[DD-PBE0 on HSE06 geometries] c-BN, V_B–V_N complex, charge +2, spin 1, about C3v symmetry, nucleus: B with 4 N at 1.56 to 1.57 Å, 2.9 Å from the atom with the most spin, mean of 3 alike: isotropic component of the boron-11 hyperfine interaction = -1.00 MHz, ¹¹B anisotropic hyperfine constant b (A∥ = a + 2b) = 0.38 MHz, ¹¹B quadrupolar coupling constant CQ = 0.09 MHz, Voronoi spin population of the atom = -0.002 electrons